With r2SCAN, we obtain for SrZr₇Ta₈C₁₆ (space group P1̄) a shear modulus G of 197 GPa and an elastic modulus of 473 GPa.
Calculations on Cu₃VSe₂S₂ (space group Cmm2) with r2SCAN yield a shear modulus G of 26 GPa and an elastic modulus of 65 GPa.
Calculations on CaZr3N4 (space group I4/mmm) with r²SCAN+rVV10 yield a shear modulus G of 167 GPa and an elastic modulus of 404 GPa.
With r²SCAN+rVV10, we obtain for InTeS2 (space group R-3m) a shear modulus G of 10 GPa and an elastic modulus of 29 GPa.